ordered MgI₁.₅Br₀.₅ [C2/m, No. 12] | r2SCAN+rVV10 | formation energy from the elements -1.33 eV/atom
Bi₃Y₆SbAs₂ [C2/m, No. 12] | r2SCAN+rVV10 | formation energy from the elements -1.39 eV/atom
VCrCa₂O₆ [P2₁/c, No. 14] | r2SCAN+U | formation energy from the elements -2.86 eV/atom
SnBaLi₂S₄ [I4̄2m, No. 121] | DFT-r2SCAN | formation energy from the elements -1.46 eV/atom
GaAu₂Ca₂ [Immm, No. 71] | DFT-r2SCAN | formation energy from the elements -0.74 eV/atom
FeCoIr3 [R3m] | DFT-r2SCAN | formation energy from the elements -0.02 eV/atom
Mg2Pd5Zn5 [C2/m] | DFT-r2SCAN | formation energy from the elements -0.50 eV/atom
Pd₂Sc₅ [Cccm, No. 66] | DFT-r2SCAN | formation energy from the elements -0.53 eV/atom
MnKRbCl₄ [P2₁/m, No. 11] | r2SCAN+U+rVV10 | formation energy from the elements -1.98 eV/atom
Ga₂ZnBa₂ [Immm, No. 71] | DFT-r2SCAN | formation energy from the elements -0.41 eV/atom
selenate jarosite RbFe₃Se₂O₁₄H₆ | r2SCAN+U | formation energy from the elements -1.30 eV/atom
BiInSr₂N [P4/mmm, No. 123] | r2SCAN+rVV10 | formation energy from the elements -0.76 eV/atom
CaMg6Si2 [P4/mmm] | DFT-r2SCAN | formation energy from the elements -0.17 eV/atom
Fe₉Sc₂La [R3̄m, No. 166] | DFT-r2SCAN | formation energy from the elements -0.02 eV/atom
MnCuBr₆ [P1̄, No. 2] | r2SCAN+U+rVV10 | formation energy from the elements -0.50 eV/atom
Ni₁₃Fe₃ [Amm2, No. 38] | DFT-r2SCAN | formation energy from the elements -0.02 eV/atom
SnCs₄SiSe₆ [Cm, No. 8] | r2SCAN+rVV10 | formation energy from the elements -1.15 eV/atom
Ag5PSe6 [C2/m] | DFT-r2SCAN | formation energy from the elements -0.05 eV/atom
Zr₃Hf₃ScN₈ [R3̄m, No. 166] | DFT-r2SCAN | formation energy from the elements -1.92 eV/atom
GaPt₈Si₂ [C2/m, No. 12] | DFT-r2SCAN | formation energy from the elements -0.54 eV/atom
In₂K₄S₅ [P1̄, No. 2] | r2SCAN+rVV10 | formation energy from the elements -1.23 eV/atom
La₂CaTe₄ [I4̄2d, No. 122] | r2SCAN+rVV10 | formation energy from the elements -1.88 eV/atom
MgCO3·3H2O [P21/c] | r2SCAN+rVV10 | formation energy from the elements -1.48 eV/atom [experiment: formation enthalpy = -1977.3 kJ/mol for MgCO3(H2O)3 (nesquehonite, 298 K)]
Ag₃PdBa₆ [P2₁/c, No. 14] | DFT-r2SCAN | formation energy from the elements -0.25 eV/atom